DFT results

| compound | space group | theory | density ρ [g cm⁻³] | mean NN distance [Å] | a [Å] | lattice parameter c [Å] | ⟨dNN⟩ for As [Å] |
|---|---|---|---|---|---|---|---|
| trigonal In4ScAlAs6 | P3m1, no. 156 | DFT-PBEsol | 4.990 | 2.585 | 4.244 | 20.92 | 2.579 |